| Compound | Method | Remark | Bader charge on the adsorbate (net) [e] | Change in work function due to adsorption of one adsorbate per 1.14 nm² [eV] | top harmonic vibrational frequency of the adsorbed species [cm^-1] |
|---|---|---|---|---|---|
| adsorbed CH₂ICH on W(110) | rev-vdW-DF2 | some starts fell apart, so it may be short-lived | -0.82 | -0.60 | 3008 |